DFT results

[r2SCAN] LiBaBi (112̄0) surface (space group #187), 12.1 Å thick (remark: doubtful: it includes the strain energy of another functional's geometry): surface energy = 0.67 J/m2
[PET-OMat-S+D3(BJ) (machine-learned potential)] Bi₂SbTe₃ (space group #156), neutral bismuth vacancy defect (site 2 of 4), 36-atom cell, chemical potentials of the pure elements: formation energy = 1.17 eV
[r2SCAN] Mo4SeTe7 (space group P3m1), I substituting for Te (site 3 of 7), 1 in 21 (remark: doubtful: it includes the strain energy of another functional's geometry): substitution energy = 1.03 eV
[PBE+D3(BJ)] MoSeTe (space group #160), atomically thin sheet, 3 ML (remark: doubtful): ionization potential = 5.35 eV